We ran rev-vdW-DF2 on a two-layer SnSSe on ZrS2 heterostructure in the AbC CaB stacking, with S-Sn-Se sequence from the bottom in the top layer (anion positions in capital letters, lowest plane first, strained to remove the lattice mismatch) (remark: not checked against measurements; sensitive to the choice of valence shells) and found that its stacking energy relative to AbC AbC is 81.16 meV per unit cell and its van der Waals gap (distance between facing atomic planes) is 3.541 Å. When SnSSe on PtSe2 with the S plane at the interface (S-Sn-Se upward), midway between AbC AbC and AbC BcA stacking (anion positions in capital letters, lowest plane first, strained to remove the lattice mismatch) is calculated with LDA (remark: not checked against measurements; rough, as the gap is nearly or fully closed), the stacking energy relative to AbC AbC is 49.61 meV per unit cell, the van der Waals gap (distance between facing atomic planes) is 2.796 Å and the electrostatic potential difference (vacuum above minus vacuum below) is 242.3 mV. We ran LDA on a parallel bilayer of CdI2-type ZnBr2 on PtSe2 in AbC BcA stacking (sites lettered from the bottom, anions in capitals, strained to a common lattice) (remark: not checked against measurements) and found that its stacking energy relative to AbC AbC is -4.05 meV per unit cell, its van der Waals gap (distance between facing atomic planes) is 3.036 Å, its electrostatic potential difference (vacuum above minus vacuum below) is 196.8 mV, its rigid-layer shear mode frequency is 15.1 cm^-1 and its wavenumber of the rigid-layer breathing mode is 28.5 cm^-1. When a bilayer of SnSSe (S-Sn-Se from the bottom) on HfSe2 in AbC BcA stacking (sites lettered from the bottom, anions in capitals, strained to a common lattice) is calculated with HSE06-D3(BJ) on r2SCAN+rVV10 geometries (remark: not checked against measurements; sensitive to the layer spacing, which this method didn't relax), the stacking energy relative to AbC AbC is 28.06 meV per unit cell. When a parallel bilayer of CdCl2 on SnSe2 midway between AbC AbC and AbC BcA stacking (sites lettered from the bottom, anions in capitals, strained to a common lattice) is calculated with r2SCAN+rVV10 (remark: not checked against measurements), the stacking energy relative to AbC AbC is 13.38 meV per unit cell, the van der Waals gap (distance between facing atomic planes) is 3.252 Å and the electrostatic potential difference (vacuum above minus vacuum below) is 57.6 mV. We ran rev-vdW-DF2 on a bilayer of BiTeBr (Te-Bi-Br from the bottom) in AbC BcA stacking (stacking listed bottom to top, anions in uppercase) (remark: not checked against measurements; sensitive to the choice of valence shells) and found that its stacking energy relative to AbC AbC is 10.26 meV per unit cell and its van der Waals gap (distance between facing atomic planes) is 3.132 Å. When an AbC CaB-derived ZrSSe/PtSe2 bilayer with the upper ZrSSe layer translated by 1/6 of the long diagonal, S-Zr-Se from the bottom (commensurate cell strained to a common lattice, A/B/C lettering from the lowest plane up, upper case for anions, AbC AbC at a shift of 1/3) is calculated with r2SCAN+rVV10 (remark: not checked against measurements), the stacking energy relative to AbC AbC is 56.72 meV per unit cell, the van der Waals gap (distance between facing atomic planes) is 3.397 Å and the electrostatic potential difference (vacuum above minus vacuum below) is -129.8 mV. When a bilayer of SnSSe (Se-Sn-S from the bottom) on ZrSe2 in AbC BcA stacking (sites lettered from the bottom, anions in capitals, strained to a common lattice) is calculated with LDA (remark: not checked against measurements; rough, as the gap is nearly or fully closed), the stacking energy relative to AbC AbC is 28.79 meV per unit cell, the van der Waals gap (distance between facing atomic planes) is 2.947 Å, the electrostatic potential difference (vacuum above minus vacuum below) is -401.5 mV, the rigid-layer shear mode frequency is 12.3 cm^-1 and the wavenumber of the rigid-layer breathing mode is 33.0 cm^-1. When a parallel bilayer of CdI2-type ZnBr2 on ZrSe2, strained to a common lattice, AbC BcA stacked (anion positions in capital letters, lowest plane first, strained to remove the lattice mismatch) is calculated with optB86b-vdW (remark: not checked against measurements; sensitive to the choice of valence shells), the stacking energy relative to AbC AbC is 13.10 meV per unit cell and the van der Waals gap (distance between facing atomic planes) is 3.214 Å. We ran HSE06-D3(BJ) on r2SCAN+rVV10 geometries on a bilayer of BiTeCl (Te-Bi-Cl from the bottom) midway between AbC AbC and AbC BcA stacking (stacking listed bottom to top, anions in uppercase) (remark: not checked against measurements; sensitive to the layer spacing, which this method didn't relax) and found that its stacking energy relative to AbC AbC is 37.61 meV per unit cell. We ran optB86b-vdW on a ZrSSe (Se-Zr-S from the bottom) on HfSe2 bilayer in AbC BcA stacking (anion positions in capital letters, lowest plane first, strained to remove the lattice mismatch) (remark: not checked against measurements; sensitive to the choice of valence shells) and found that its stacking energy relative to AbC AbC is 32.98 meV per unit cell and its van der Waals gap (distance between facing atomic planes) is 3.184 Å.